DFT results

Compound, Symmetry, Functional, Mean interband ε2 from 800 to 2500 nm
CrAl, No. 129, DFT (r2SCAN), 14
AuRh2Te4, No. 12, DFT (r2SCAN), 28
TiV4Ga, No. 65, DFT (r2SCAN), 47
La2Pd2Sn, No. 71, DFT (r2SCAN), 29
ScMgPd2Ga2, No. 164, DFT (r2SCAN), 23
CoPd4Pt4, No. 139, DFT (r2SCAN), 54
BaInAl, No. 62, DFT (r2SCAN), 24
ScPtIn, No. 62, DFT (r2SCAN), 37